At the HISS level, RuCoNi2Si8 (R-3m) (at 9 GPa) shows a cell volume per atom of 12.4 Å3/atom.
At the HSE06+D3 level, WS$_2$ (P$\bar{6}$m2, no. 187) shows an average electron effective mass of 0.53 m_e.
According to DFT (LDA), orthorhombic L-cysteine (C$_3$H$_7$NO$_2$S) has a calculated E$_g$ (direct) of 4.547 eV.
At the DFT (r2SCAN) level, BaCa$_2$Al$_2$Ga$_2$ (R$\bar{3}$m, no. 166) shows a calculated energy gap of 0.00 eV.
According to hybrid DFT (HSE06), LaCoIn$_6$ (P4/mmm, no. 123) has an elastic stiffness constant C$_{33}$ of 93.56 GPa, an elastic stiffness constant C$_{44}$ of 27.29 GPa, a Poisson's ratio (Hill) of 0.313, a longitudinal wave speed c$_L$ in a polycrystal of 3.688 km/s, a transverse sound velocity v$_t$ of the polycrystalline aggregate of 1.922 km/s and a Debye temperature (elastic) of 221.7 K.
According to DFT (r2SCAN), Cu$_2$Ge$_3$ (P6$_3$/mmc, no. 194) has a density of states N(E) averaged over approximately E$_F$ ± 0.2 eV of 0.359 states/eV per atom.
According to DFT-PBEsol, Mn2NiMoO6 (R3) (at 8 GPa) (remark: doubtful: it relaxed to a cell whose proportions differ from the given one's by over 8%) has a net spin moment of 0.40 Bohr magnetons per atom.
At the DFT-PBEsol level, Ag$_2$AlGaO$_4$ (C2/m, no. 12) shows a volumetric mass density of 6.831 g cm⁻³, an average nearest-neighbour interatomic distance of 1.990 Å, a lattice parameter along the a axis of 5.082 Å, a unit-cell parameter b of 2.934 Å, a unit-cell parameter c of 12.27 Å and a β angle of the conventional unit cell of 90.00 degrees.
At the PET-MAD-S 1.6+D3(BJ) (machine-learned potential) level, GaAl3BAs5 (R3m) (R3m order with 7% unlike pairs) shows a cell volume per atom of 20.7 Å3/atom.
At the DFT-PBEsol level, InAl2P2As (Imm2) shows a directional harmonic mean hole mass ⟨1/m$_h$*⟩⁻¹ of 0.250 m_e.
At the DFT-PBEsol level, MoRu12 (Im-3) shows a density of states N(E) averaged over approximately E$_F$ ± 0.4 eV of 1.103 states/eV per atom.
According to r2SCAN+rVV10, Zr$_2$PtS$_6$ (P$\bar{3}$m1, no. 164) has an enthalpy of formation of -1.41 eV per atom.
At the DFT (r2SCAN) level, Hf$_3$Ni (Cmcm, no. 63) shows a cell volume per atom of 19.2 Å3/atom.
According to r2SCAN+rVV10, Ni$_4$CoAl$_5$ (P4/mmm, no. 123) has a density of states N(E) averaged over approximately E$_F$ ± 0.2 eV of 0.442 states/eV per atom.
At the DFT-PBEsol level, CeIrAl$_4$Ga$_2$ (P4/mmm, no. 123) shows an enthalpy of formation of -0.62 eV per atom.
At the DFT (LDA) level, BaScB$_2$O$_6$ (R$\bar{3}$, no. 148) (+1% uniaxial strain parallel to [1$\bar{1}$00]) shows a calculated energy gap of 0.00 eV.